Simulation summary

| formula | symmetry | system | functional | remark | result |
|---|---|---|---|---|---|
| NbO2I | - | Br substituting for I in a sheet, 25% Br | HSEsol | doubtful | ionization energy 6.59 eV |
| NaO<sub>3</sub> (sodium ozonide) | Imm2 | (100) surface plane, 9.3 Å thick film | DFT (PBEsol) | doubtful: the cells may differ in a second way, such as a distortion that only some of them made, so their differences needn't come from the stated change | work function φ 5.19 eV |
| ordered HfS<sub>1.25</sub>Se<sub>0.75</sub> | P3m1 | neutral vacancy on the S sublattice (V<sub>S</sub>) (site 1 of 5), 36-atom supercell | DFT-LDA | doubtful | computed maximum bandgap in the neighbourhood of the Fermi energy 0.304 eV |
| LaNiO3 | R-3c | - | GAM | - | density of states N(E) averaged over approximately E<sub>F</sub> ± 0.4 eV 0.473 states/eV per atom |
| SrCa2Ga2 | I4/mmm | (100) surface, 9.7 Å film | HSEsol | doubtful: it includes the strain energy of another functional's geometry | surface energy per unit area 0.54 J m-2 |
| TaNb<sub>14</sub>Mo | P4/mmm | neutral vacancy on the Nb sublattice (V<sub>Nb</sub>) (site 5 of 5), 32 atoms per supercell, pure elements as reference | DFT (PBEsol) | - | energy of formation 3.01 eV |
| ScSH | P-6m2 | - | HSE06 hybrid DFT | - | computed min. direct gap 1.690 eV |
| Cd<sub>9</sub>Hg<sub>6</sub>Te<sub>2</sub>Se<sub>13</sub> | Cm | dopants close together | AM05 | doubtful: it includes the strain energy of another functional's geometry | defect–defect interaction energy (negative if attractive) -0.055 eV |
| CsAgTeS<sub>3</sub> | P2<sub>1</sub>/c | (001) surface plane, 12.2 Å thick film | HSE06 hybrid DFT | - | computed min. direct gap 0.559 eV |
| YPdAs<sub>2</sub> | P4/nmm | - | MACE-MPA-0 (machine-learned potential) | - | atomic volume 19.8 A^3/atom |
| fluorite-type nickel disilicide | - | In dopant on a Ni site (In<sub>Ni</sub>), 1 out of 16 | r2SCAN meta-GGA | - | lattice parameter a 5.456 angstrom; average bond length at the dopant site (8 nearest neighbors) 2.628 angstrom; per-atom volume change ΔV/V<sub>0</sub> 4.325 % |
| Ir8Pt | I4/mmm | (101) surface, 6.9 Å film | HSE06 hybrid DFT | doubtful: it includes the strain energy of another functional's geometry | surface energy per unit area 3.12 J m-2 |
| ScCo<sub>2</sub>NiC | P4/mmm | neutral Co-on-Ni antisite defect (Co<sub>Ni</sub>), 30-atom supercell | r2SCAN meta-GGA | - | density of states N(E) averaged over approximately E<sub>F</sub> ± 0.4 eV 0.640 states/eV per atom |
| Ag2CuPTe4 | I-4 | - | HSE06 hybrid DFT | - | computed maximum bandgap in the neighbourhood of the Fermi energy 0.543 eV; computed highest occupied to lowest unoccupied eigenvalue gap 0.543 eV |
| FeAl<sub>6</sub> | Cmcm | Ge dopant on an Al site (Ge<sub>Al</sub>) (site 2 of 3), 1 out of 24 | r2SCAN meta-GGA | - | energy of substitution 0.75 eV |
| Au2Ag5Zn4 | C2/m | Ni substituting for Zn (next to 7 Ag, 2 Au and 3 Zn), 1 in 12 | SevenNet-l3i5 (machine-learned potential) | - | energy of substitution 0.57 eV |
| L10 NiFe | P4/mmm | Au substituting for Ni, 1 in 16 | r2SCAN meta-GGA | - | density of states N(E) averaged over approximately E<sub>F</sub> ± 0.4 eV 0.608 states/eV per atom; spin polarisation near the Fermi level -55.51 %; cell spin magnetic moment 56.14 Bohr magnetons; largest atomic spin magnetic moment 2.994 Bohr magnetons |
| W<sub>2</sub>Co | I4/mcm | (101) surface plane, 3.7 Å thick film | DFT (PBEsol) | - | density of states N(E) averaged over approximately E<sub>F</sub> ± 0.2 eV 1.296 states/eV per atom |
| Cd3HgZn3Te7 | R3m | V substituting for Zn (site 1 of 3), 1 in 9 | r2SCAN meta-GGA | - | cell spin magnetic moment 3 Bohr magnetons; largest atomic spin magnetic moment 2.667 Bohr magnetons |
| W<sub>2</sub>TiMoTe<sub>8</sub> | P3m1 | - | rVV10 | - | density of states N(E) averaged over approximately E<sub>F</sub> ± 0.4 eV 0.314 states/eV per atom |
| Cs<sub>4</sub>BeP<sub>2</sub> | R-3m | neutral vacancy on the Cs sublattice (V<sub>Cs</sub>) (16-fold site), 28-atom supercell | DFT (PBEsol) | doubtful | cell spin magnetic moment 0.223 Bohr magnetons; largest atomic spin magnetic moment 0.015 Bohr magnetons |
| NaAgO | Cmme | Co dopant on an Ag site (Co<sub>Ag</sub>), 1 out of 8 | DFT (PBEsol) | - | energy of substitution 0.24 eV |
| LaHS2 | P21/m | - | BLYP | - | computed E<sub>gap</sub> 2.38 eV |
| Mg5IrPd4 | P4/mmm | Ni substituting for Ir, 1 in 4 | SOGGA | doubtful: it includes the strain energy of another functional's geometry | energy of substitution 0.12 eV |
| Mg<sub>2</sub>GaAl<sub>3</sub>O<sub>8</sub> | R3m | - | HSE06 hybrid DFT | - | computed E<sub>gap</sub> 5.50 eV |
| YBr<sub>3</sub> (yttrium tribromide) | R-3 | 2D sheet, layer count 1 | rVV10 | - | cleaving energy 0.22 J m-2 |
| ordered W<sub>0.5</sub>Mo<sub>0.5</sub>C | Imm2 | Se dopant on a C site (Se<sub>C</sub>) (next to 4 Mo and 2 W), 1 out of 16 | HSE06 hybrid DFT | - | density of states N(E) averaged over approximately E<sub>F</sub> ± 0.4 eV 0.120 states/eV per atom |
| YNi<sub>4</sub>SnAl<sub>2</sub> | C2/m | - | BEEF-vdW | - | density of states N(E) averaged over approximately E<sub>F</sub> ± 0.4 eV 0.654 states/eV per atom |
| Cs<sub>2</sub>CuAuCl<sub>2</sub>Br<sub>4</sub> | I4/mmm | (100) surface plane, 7.5 Å thick film | DFT (PBEsol) | - | surface energy per unit area 0.13 J m-2 |
| In5Sn6 | C2/m | (110) surface, 16.2 Å film | DFT-LDA | - | density of states N(E) averaged over approximately E<sub>F</sub> ± 0.2 eV 0.482 states/eV per atom |
| Al4PAs2Sb | I-42m | (100) surface, 11.5 Å film | DFT-LDA | - | computed E<sub>gap</sub> 0.34 eV |
| RbSr<sub>2</sub>TaO<sub>5</sub> | Immm | (010) surface plane, 6.2 Å thick film | r²SCAN+D3(BJ)-ATM | - | electron affinity 2.15 eV |